r2SCAN ΔSCF on r2SCAN+rVV10 geometries gives a C atom (bonded to 3 H and C; one of 2 alike) of intact adsorbed AlMe2(OiPr) on bare (110)-oriented molybdenum surface (surface coverage 0.89 nm⁻²) (remark: not checked against measurements; at best metastable, as a reacted form is lower) a core-level C 1s binding-energy shift (relative to C bonded to 3 H and C in gaseous AlMe2(OiPr), after adding the adsorbate-free surface's work function) of -0.74 eV, an initial-state part of the C 1s shift (relative to C bonded to 3 H and C in gaseous AlMe2(OiPr), after adding the adsorbate-free surface's work function) of 1.25 eV and a final-state (screening) part of the C 1s shift (relative to C bonded to 3 H and C in gaseous AlMe2(OiPr), after adding the adsorbate-free surface's work function) of -1.99 eV.
r2SCAN+rVV10//rev-vdW-DF2 gives CO<sub>2</sub> on the (111) surface of iridium precovered with 5.8 CO species per nm² (1.03 nm² of surface per periodic cell) (remark: the same calculation in rev-vdW-DF2 missed its lab check on clean surfaces) a ΔE<sub>ads</sub> (negative for stable adsorption) of -0.29 eV and an adsorption energy relative to that on the clean surface (positive = destabilized) of -0.02 eV.
r2SCAN with HSE06 band edges gives W replacing Ga in monoclinic Ga<sub>2</sub>O<sub>3</sub> (on the 4i site with 6 O neighbours at a mean 2.00 Å, with chemical potentials relative to the elements of 0 eV for W and 0 eV for Ga) (remark: an unsure finite-size correction; not checked against measurements) a formation energy in the +3 charge state with the Fermi level at the valence band maximum of -6.34 eV.
PBEsol + transition-state theory with r2SCAN vibrations predicts that cubic ScAl [Pm-3m] (0.2 at% Sc above stoichiometry) (remark: the same calculation in r2SCAN missed its lab check on diffusion in compounds; a lower path may exist) has an activation energy for net-transport (non-tracer) diffusion of whole formula units at 300 °C of 2.72 eV, a common logarithm of the net-transport formula-unit diffusivity (not a tracer diffusivity) in cm²/s at 100 °C of -36.8, a common logarithm of the net-transport formula-unit diffusivity (not a tracer diffusivity) in cm²/s at 300 °C of -24.3 and a common logarithm of the net-transport formula-unit diffusivity (not a tracer diffusivity) in cm²/s at 400 °C of -20.8.
r2SCAN+rVV10 predicts that a C atom (in C16H41HfN4; bonded to 3 H and C; 3.0 Å above the adsorbate-free surface's top heavy atom; one of 7 alike) of reacted Hf(NEt2)4 (turned into C16H41HfN4 (with H from the slab, on O)) on α-cristobalite SiO<sub>2</sub> (101) with silanol number α<sub>OH</sub> = 4.9 nm⁻² (single silanols) (surface coverage 0.61 nm⁻²) (remark: other products may be lower) has a length of the C–H bond of 1.09 angstrom and an interatomic distance between bonded C atoms of 1.52 angstrom.
r2SCAN gives an In atom (neighbours O at 2.08, 2.15, 2.17, 2.22, 2.31 and 2.32 Å; nearest metal Zn at 3.23 Å; 2.85 Å from the defect) at interstitial H (charge +1; as a hydroxyl; nearest metals Zn at 2.6 Å, In at 2.7 Å, In at 2.8 Å, Ga at 3.2 Å and Ga at 3.2 Å) in low-density a-InGaZnO<sub>4</sub> model with ρ = 5.53 g·cm⁻³ (remark: such values missed their lab check, which had only other elements; a learned potential made the glass; includes a lasting rearrangement of the glass) a ¹¹⁵In C_Q of -244 MHz and an asymmetry parameter η of the electric field gradient tensor of 0.85.
LAK + Boltzmann transport with a constant mean free path gives orthorhombic HfAu<sub>3</sub> [Pmmn] (r2SCAN-optimized geometry with lattice parameters a < c < b) (remark: the same calculation in r2SCAN missed its lab check; a component's sign depends on the scattering that is assumed; so anisotropic that a polycrystal's value can lie far from the mean) a weak-field ordinary Hall coefficient at 295 K with the magnetic field along the a axis of -1.09 ×10⁻¹⁰ m³/C, an ordinary Hall coefficient for B ∥ b and ω<sub>cτ</sub> ≪ 1 at 295 K (R<sub>H</sub> < 0 for electrons) of -0.113 ×10⁻¹⁰ m³/C, an ordinary Hall coefficient R<sub>0</sub> in the low-field limit (T = 295 K, H ∥ c, negative for electrons) of 0.492 ×10⁻¹⁰ m³/C and an ordinary ⟨R<sub>H</sub>⟩ (295 K, B → 0, orientation average) of -0.236 ×10⁻¹⁰ m³/C.
harmonic transition-state theory on RPBE//rev-vdW-DF2 predicts that the reaction SiHN(CH3)2* → N(CH3)2* + SiH* on Si-terminated IrSi(011) (axes b < a < c) has a log10(k<sub>1</sub>/s⁻¹), forward step, T = 200 °C of 7.8, a log10(k<sub>1</sub>/s⁻¹), forward step, T = 300 °C of 8.9, a log10(k<sub>1</sub>/s⁻¹), forward step, T = 400 °C of 9.6 and a log10 of the reverse reaction rate per site in s⁻¹ at unit coverages and 300 °C of 9.7.
PBEsol ΔSCF on r2SCAN+rVV10 geometries gives an O atom (bonded to C, and to Si of the surface) of intact adsorbed CO2 on bare (100)-oriented silicon surface with asymmetric dimers in a primitive (2×2) pattern (surface coverage 0.85 nm⁻²) an O 1s BE (vs. E<sub>vac</sub> of the adsorbate-free surface, one-point calibration to experiment) of 536.58 eV.
B2GP-PLYP-D3(BJ)//ωB97X-D3(BJ) gives the gas-phase DEA reaction ZrOF<sub>2</sub> + e⁻ → ZrOF + F⁻ (remark: not checked against measurements) a thermodynamic energy threshold E<sub>thr</sub> at 0 K of 3.10 eV.
r2SCAN predicts that V_O near the a-HfO<sub>2</sub>/a-InGa<sub>3</sub>Zn<sub>2</sub>O<sub>8</sub> interface (site with 2 Ga and 1 In neighbors in amorphous InGa<sub>3</sub>Zn<sub>2</sub>O<sub>8</sub>, 5.0 Å away from interface 2) (remark: one site in one model; one charge is only metastable; the glass itself may hold the carrier; a nearby site is lower; a lower state of another sort isn't counted; includes a wider rearrangement of the stack; not converged with the cell's size; a lower structure may be missing; the same calculation in HSE06 missed its lab check) has a Fermi level above the amorphous InGa<sub>3</sub>Zn<sub>2</sub>O<sub>8</sub> VBM at which charge states +2 and 0 have equal formation energy of 2.07 eV.
PBEsol + Boltzmann transport with a constant relaxation time predicts that rhombohedral SnMo<sub>6</sub>Se<sub>8</sub> [R-3] (r2SCAN-relaxed structure) (remark: the same calculation in r2SCAN missed its lab check on Hall coefficients for a constant mean free path; the mean Hall coefficient's sign depends on the scattering that is assumed) has a weak-field ordinary Hall coefficient at 295 K with the magnetic field along the a axis of 2.52 ×10⁻¹⁰ m³/C, an ordinary Hall coefficient R<sub>0</sub> in the low-field limit (T = 295 K, H ∥ c, negative for electrons) of -12.9 ×10⁻¹⁰ m³/C and an ordinary ⟨R<sub>H</sub>⟩ (295 K, B → 0, orientation average) of -2.62 ×10⁻¹⁰ m³/C.
ωB97X-D3(BJ) predicts that gaseous AlFI⁺ (singlet, cation of: fluoroiodoaluminium) has an Al partial atomic charge (Hirshfeld) of 0.98 e, a F partial atomic charge (Hirshfeld) of -0.21 e and an I partial atomic charge (Hirshfeld) of 0.23 e.
LAK on r2SCAN geometries gives a Ga atom (bonded to 4 O at 1.84 to 1.87 Å) in amorphous In-Ga-Zn oxide (In:Ga:Zn = 2:3:1) (defect-free, quenched sample 2) (remark: such values missed their lab check; a learned potential made the glass; the sign means little, as η is near 1) a ⁷¹Ga quadrupole coupling C_Q (eQV_zz/h) of -10.7 MHz.
ωB97M-V/C-PCM//B3LYP-D4 predicts that the aqueous reaction in which the HO<sub>2</sub>⁻ anion oxidizes the germanium–silicon bond of the SiGe model cluster GeH<sub>2</sub>(SiH<sub>3</sub>)-SiH<sub>3</sub> (microsolvated by 2 additional H2O, c(etchant) = 1 mol/L, oxidation in multiple steps) (remark: this method missed its lab check; ωB97M-V's barriers for Ge and SiGe are far above those from measured etch rates) has a Gibbs free energy barrier at 25 °C (largest rise from the reactants or any preceding minimum) of 39.6 kJ/mol and a common logarithm of the transition-state theory (TST) rate per bond per second in 1 molar etchant at 25 °C of 5.9.
r2SCAN+rVV10 gives one Ar atom in hydrogenated amorphous silicon carbonitride (a-SiCN:H, 21 at.% H, Si<sub>46</sub>N<sub>32</sub>C<sub>26</sub>H<sub>28</sub> cell) (at the bottleneck in one glass model, encircled by 8 Si, 4 C and 4 N atoms, centred 1.57 Å from the closest atom of the undistorted host, tightest contact 2.12 Å from guest Ar to host H) (remark: not checked against measurements; the glass is a bond-switching model) a permeation barrier (highest point on the lowest-barrier path through the glass, relative to the free gas) of 1.99 eV, a diffusion barrier (highest point on the lowest-barrier path through the glass, relative to the lowest-energy site) of 2.29 eV and a ZPE correction to the activation energy of permeation of 0.03 eV.
r2SCAN+rVV10 gives anatase TiO2 with 2 Al for Ti and 1 O vacancy in 16 formula units (one quasi-random cell, stress-free, space group P1) (remark: not checked against measurements) an average bond length d<sub>av</sub> of Ti of 1.932 angstrom, a d<sub>min</sub> of Ti bonds of 1.777 angstrom, a Ti-site ECoN of 5.7, a maximum deviation of titanium from its ideal crystallographic position of 0.26 angstrom, an average bond length d<sub>av</sub> of Al of 1.868 angstrom and a d<sub>min</sub> of Al bonds of 1.779 angstrom.
r2SCAN predicts that an O vacancy in zircon (ZrSiO<sub>4</sub>) (ground-state configuration in each charge state) (remark: not checked against measurements) has a lowest principal elastic dipole moment at charge 0 (positive sign: defect expands the lattice) of -7.8 eV, a middle principal value of the elastic dipole tensor P<sub>ij</sub> at q = 0 (positive = expands the crystal) of -3.3 eV and a largest principal value of the elastic dipole tensor in charge state 0 (positive for lattice expansion) of -2.8 eV.
PBE0-D3(BJ)//ωB97X-D3(BJ) predicts that Sn(GeH<sub>3</sub>)Cl<sub>2</sub>⁺ formation from gas-phase Sn(GeH<sub>3</sub>)Cl<sub>3</sub> (e⁻ + Sn(GeH<sub>3</sub>)Cl<sub>3</sub> → Sn(GeH<sub>3</sub>)Cl<sub>2</sub>⁺ + Cl + 2e⁻) (remark: not checked against measurements) has a thermodynamic energy threshold E<sub>thr</sub> at 0 K of 11.16 eV.
r2SCAN+rVV10//rev-vdW-DF2 gives the reaction Ti(N(CH3)2)(NH2)* → Ti(NH2)* + N(CH3)2* on N/Ti-terminated TiN(100) (remark: this method puts whole depositions too far uphill) a ΔE<sub>rxn</sub> (species adsorbed separately) of 1.68 eV.
r2SCAN with HSE06 band edges + a polaron self-interaction correction predicts that Ca replacing Al in wurtzite AlN (remark: this method missed its lab check on levels) has a zero-phonon line (ZPL) for electron capture at q = 0 of 4.17 eV, a Franck–Condon relaxation energy on electron trapping by the 0 charge state of 0.74 eV, an average phonon energy ⟨ħω⟩ for electron trapping at a defect of charge 0 of 76 meV, a HR factor S, lower limit (e⁻ capture, charge state 0) of 9.7, a classical ΔE<sub>b</sub> for nonradiative electron capture at charge 0 of 3.98 eV and an emission FWHM at 300 K for electron capture in charge state 0 of 0.59 eV.
rev-vdW-DF2 gives Ru(0001) with adsorbed CH<sub>2</sub>C(C)C a minimum adsorbate–surface C–Ru distance of 1.99 angstrom, a d<sub>max</sub>(C-C) within the adsorbate of 1.50 angstrom and an adsorbate C–H bond length of 1.10 angstrom.
LAK + Landauer transport gives F at the Σ9 (221)[1-10] symmetric tilt boundary in face-centred cubic Cu (substituted for Cu, areal solute concentration 2.61 atoms/nm²) (remark: the same calculation in r2SCAN missed its lab check on pure metals' clean boundaries) an increase in resistance-area product over the clean boundary of 0.271 fΩ m², an areal resistance of 0.524 fΩ m², an average electron reflection coefficient of 37.4 % and a Landauer G/A of 0.7126 ×10¹⁵ S/m².
TASK predicts that Al6Re [Cmcm] (remark: not checked against measurements) has a total Fermi surface area, summed over both spins of 10.5 Å⁻², an average Fermi velocity of 6.63 ×10⁵ m/s and an electronic density of states at the Fermi energy, N(E<sub>F</sub>) of 0.177 states/(eV atom).
HSE06 ΔSCF on r2SCAN+rVV10 geometries predicts that a surface O atom (bonded to 3 Al, and to Hf of the adsorbate; 1.7 Å below the adsorbate-free surface's top heavy atom) beside intact adsorbed HfI4 on amorphous Al<sub>2</sub>O<sub>3</sub> with a surface OH density of 7.2 nm⁻² (surface coverage 0.90 nm⁻²) (remark: its lab check passed, but had no case like this; one small patch, and a learned potential made the glass; the surface is metastable, as it has a lower form; a bond of the surface opens) has an O 1s BE (vs. E<sub>vac</sub> of the adsorbate-free surface, one-point calibration to experiment) of 535.88 eV and an O 1s binding energy shift relative to the substrate peak of -0.11 eV.
HISS + transition-state theory with r2SCAN prefactors predicts that interstitial H in amorphous In-Zn oxide (In:Zn = 1:5) (150-atom sample no. 1) (remark: a learned potential made the glass; the activation energy is too high, to judge by measurements) has a common logarithm of the defect's diffusion coefficient in cm² s⁻¹, charge state +1, 100 °C of -19.8, a common logarithm of the defect's diffusion coefficient in cm² s⁻¹, charge state +1, 200 °C of -15.8, a common logarithm of the defect's diffusion coefficient in cm² s⁻¹, charge state +1, 300 °C of -13.2 and a common logarithm of the defect's diffusion coefficient in cm² s⁻¹, charge state +1, 400 °C of -11.4.
r2SCAN+rVV10 predicts that (B, Ta) co-doped rutile TiO<sub>2</sub> with 1 B and 1 Ta on Ti sites in 8 formula units (most stable arrangement identified, P1 cell fully relaxed at 0 GPa) (remark: not checked against measurements) has an average bond length d<sub>av</sub> of Ti of 1.936 angstrom, a d<sub>min</sub> of Ti bonds of 1.778 angstrom, a Ti-site ECoN of 5.5, a maximum deviation of titanium from its ideal crystallographic position of 0.17 angstrom, an average bond length d<sub>av</sub> of Ta of 1.977 angstrom and a d<sub>min</sub> of Ta bonds of 1.894 angstrom.
PBE0-D3(BJ)//ωB97X-D3(BJ) gives gaseous CoMe2 (name: dimethylcobalt) a ΔE<sub>elec</sub> (doublet − quartet) of 0.62 eV.
transition-state theory on optB88-vdW//r2SCAN+rVV10 predicts that MoCl5 adsorbed on a full inhibitor layer of butanethiol (bound by BuSH + OH* → C4H9S* + H2O; 4.1 per nm²) on amorphous WO3 with 4.1 OH per nm² (a model of tungsten's native oxide) (1.46 nm² cell, gas at 10 Pa) (remark: not checked against measurements; one patch of a glass that a learned potential made; with estimated vibrations) has a base-10 logarithm of the equilibrium fractional coverage of the intact adsorbate at 400 °C, without reactions of -7.2.
r2SCAN-D4//ωB97X-D3(BJ) predicts that the gas-phase reaction C6H5NH2 + SiCl(OSiH3)3 → HCl + Si(OSiH3)3(NHC6H5) (second reactant: a molecular model of a chloride; surface modeled: silica) (remark: not checked against measurements) has a molar reaction enthalpy Δ<sub>r</sub>H at T = 298 K of 24.1 kJ/mol.
r2SCAN on r2SCAN+rVV10 geometries gives reacted HF (split into F (on Hf) and H (on O)) on amorphous HfO2 with 6.7 OH per nm² (coverage 0.84 per nm²) (remark: one small patch, and a learned potential made the glass; other products may be lower) a ΔE<sub>vac</sub> relative to the adsorbate-free surface of -0.23 eV.
r2SCAN-D4//rev-vdW-DF2 gives solid Ga(C7H9N)Cl2H (C7H9N has SMILES Cc1cncc(C)c1) (molecular crystal, space group P21/c, 4 formula units per primitive cell) (remark: the same calculation in rev-vdW-DF2 missed its lab check on differences between like compounds) a static sublimation energy without vibrational contributions of 116.7 kJ/mol, a sublimation enthalpy ΔH<sub>sub</sub> at 298 K of 110.3 kJ/mol and a D4 dispersion contribution to the static sublimation energy of 54.9 kJ/mol.